DFT results

With DFT (PBEsol), we obtain for the (101) face of Ge2 Ni1 Ti1 [P4/nmm] (10.1 Å film) a density of electronic states g(E) within roughly 0.2 eV on either side of the Fermi level of 0.705 states/eV per atom.